Calculated properties

[ωB97X-D3(BJ)] gaseous IrO2H⁻, doublet, anion of: hydridodioxoiridium: central atom–ligand distance d(Ir–O) = 1.734 Å, r(Ir-H) = 1.603 Å, H-Ir-O bond angle = 112 °, bond angle ∠(O–Ir–O) = 135 °
[DFT-PBEsol] rhodium aluminide [Pm3̄m], sheared along [1̄1̄1] on (112), cell otherwise free to relax: Cauchy shear stress at 38.5% shear strain = 13.1 GPa, Cauchy shear stress at 42% shear strain = 12.8 GPa
[r²SCAN-D4//ωB97X-D3(BJ)] gas-phase ion-pair formation e⁻ + GaCl2(Me-amd) → GaCl2⁻ + Me-amd⁺ (rearranged) + e⁻, Me-amd: N,N'-dimethylacetamidinato (remark: not checked against measurements): thermodynamic threshold energy at 0 K = 9.22 eV
[RPBE on r²SCAN+rVV10 geometries] one Li atom on free-standing monolayer 1T-SnS2 with one S vacancy in the upper face (remark: the same calculation in r2SCAN+rVV10 missed its lab check): maximum binding energy over all sites, relative to the free atom (positive = bound) = 2.93 eV, saddle-point energy for permeation relative to the free atom = -1.17 eV, energy relative to an adatom on the pristine sheet at its deepest site = -0.43 eV, saddle-point energy for permeation through the sheet, relative to an adatom on the pristine sheet = 1.32 eV
[LAK on r²SCAN geometries] a-In–Ga–Zn–O with cation ratio In:Ga:Zn = 2:1:1, O atom (bonded to 2 In and 1 Ga; 3.25 Å from the defect) at an O vacancy holding one H (charge +1; as H on metal; the missing O was bonded to 3 In and 1 Zn; nearest metals Zn at 1.9 Å, In at 2.1 Å, In at 2.5 Å, In at 2.6 Å and Zn at 3.5 Å) (remark: such values missed their lab check; a learned potential made the glass): ¹⁷O quadrupole coupling constant (C_Q) = 4.05 MHz
[LAK on r²SCAN geometries] a-In–Ga–Zn–O with cation ratio In:Ga:Zn = 10:1:1, In atom (bonded to 7 O; 3.99 Å from the defect) at interstitial H (charge +1; as a hydroxyl; nearest metals Zn at 2.2 Å, In at 2.6 Å, In at 2.7 Å, In at 2.8 Å and In at 2.9 Å) (remark: such values missed their lab check, which had only other elements; a learned potential made the glass): ¹¹⁵In nuclear quadrupole coupling constant (C_Q) = -116 MHz
[G0W0@r²SCAN + r²SCAN+rVV10 relaxation energies] greenockite (cadmium monosulfide), germanium replacing cadmium (Ge_Cd) (remark: a charge may not be stable; not converged with the cell's size; not checked against measurements): (2+/+) level relative to the valence band maximum = 1.70 eV, (+/0) level relative to the valence band maximum = 1.63 eV
[rev-vdW-DF2] a 3-atom Ru cluster on α-cristobalite SiO2(101) with 4.9 single silanols per nm², lowest form found, unreacted with the surface (remark: the same calculation in r2SCAN+rVV10 missed its lab check; may include a change of the surface itself; rests on an intact structure that is metastable against reacting with the surface; a cluster changed between flat and heaped in this method; the flat form isn't level): island binding energy per atom with respect to well-separated adatoms (> 0 if bound) = 2.23 eV, E_detach (one atom to an isolated adatom) = 3.52 eV, energy per atom relative to the bulk metal = 4.06 eV, Eb = (E_slab + n E_atom − E_cluster/slab)/n = 3.10 eV